Compound & Symmetry & System & Functional & Largest local d moment surviving at long times in the paramagnet [Bohr magnetons] & Largest instantaneous d-shell magnetic moment [Bohr magnetons] & Quasiparticle mass enhancement 1/Z \\
\hline
HfTiIr₂Ag₂Ga₂ & #115 & on the lattice of HfTiIr2Cu2Ga2 & PBEsol+DMFT & 0.148 & 1.559 & 1.052 \\